Calculated properties

Task: estimate the SevenNet-0 (machine-learned potential) result for the (11-20) face of AlBiInP (No. 160) (4.3 Å thick film).
Answer: surface energy 0.33 J/m2

Task: estimate the PET-OMat-S (machine-learned potential) result for the (100) face of GeRu2Si (No. 4) (14.3 Å thick film).
Answer: surface energy 1.78 J/m2

Q: What does DFT (LDA) give for the (010) surface of ZrTi5N6 (C2/m) (13.7 Å film) (remark: doubtful: it includes the strain energy of another functional's geometry)?
A: The surface energy is 3.20 J/m2.

Task: estimate the DFT-PBEsol result for the (100) face of CCsNO (No. 62) (3.9 Å thick film).
Answer: surface energy 0.10 J/m2